Calculated properties

We ran scalar-relativistic r2SCAN on an isolated neutral N–Al atom pair (best candidate found for the electronic ground state) and found that its highest occupied orbital energy (1.3 Å apart) is -6.44 eV, its highest occupied orbital energy (1.4 Å apart) is -6.11 eV and its highest occupied orbital energy (1.5 Å apart) is -6.19 eV.
We ran scalar-relativistic r2SCAN on an isolated neutral Cd–W atom pair (best candidate found for the electronic ground state) and found that its highest occupied orbital energy (0.4 Å apart) is -4.92 eV, its highest occupied orbital energy (0.45 Å apart) is -4.27 eV, its highest occupied orbital energy (0.5 Å apart) is -3.97 eV, its highest occupied orbital energy (0.6 Å apart) is -4.17 eV, its highest occupied orbital energy (0.7 Å apart) is -4.59 eV and its highest occupied orbital energy (0.8 Å apart) is -4.12 eV.
When an isolated neutral Cr–Ru atom pair (best candidate found for the electronic ground state) is calculated with scalar-relativistic r2SCAN, the highest occupied orbital energy (1.2 Å apart) is -3.12 eV, the highest occupied orbital energy (1.3 Å apart) is -2.90 eV, the highest occupied orbital energy (1.4 Å apart) is -2.90 eV, the highest occupied orbital energy (1.5 Å apart) is -3.23 eV, the highest occupied orbital energy (1.6 Å apart) is -3.47 eV and the highest occupied orbital energy (1.8 Å apart) is -3.62 eV.
When an isolated neutral N–Rh atom pair (best candidate found for the electronic ground state) is calculated with scalar-relativistic r2SCAN, the highest occupied orbital energy (1 Å apart) is -4.21 eV, the highest occupied orbital energy (1.1 Å apart) is -4.46 eV, the highest occupied orbital energy (1.2 Å apart) is -4.70 eV, the highest occupied orbital energy (1.3 Å apart) is -4.89 eV, the highest occupied orbital energy (1.4 Å apart) is -4.40 eV and the highest occupied orbital energy (1.5 Å apart) is -4.73 eV.